formula, space group, case, functional, remark, formation energy E_f [eV]
InGaNAs, R3m, "neutral N vacancy, under -1% of biaxial strain in the (0001) plane (on the ordered crystal's own axes), 28-atom cell, from the pure elements", DFT (PBEsol), doubtful: it includes the strain energy of another functional's geometry, 1.2
SnGeSi14, P-42m, "neutral Cu interstitial, 32-atom cell, from the pure elements", DFT (PBE), doubtful: it includes the strain energy of another functional's geometry, 1.4